Simulation summary

Compound, Symmetry, Case, Method, Remark, Result
BaCaGe, Pnma, "(100) surface, 17.0 Å film", r²SCAN+SOC, doubtful: the gap is so narrow that the bands may be crossed or inverted, theoretical band gap 0.02 eV
Ba2Au4Ga3Sb, C222, -, GGA-PBEsol, -, density of states within about 0.4 eV of the Fermi level 0.496 states/eV per atom
La4Ag3Sn, I4/mmm, -, r2SCAN meta-GGA, -, energy of formation -0.42 eV/atom
Ba2NiB2O6, C2/m, -, SevenNet-l3i5 (machine-learned potential), without LO-TO splitting, top optical phonon 1152 cm-1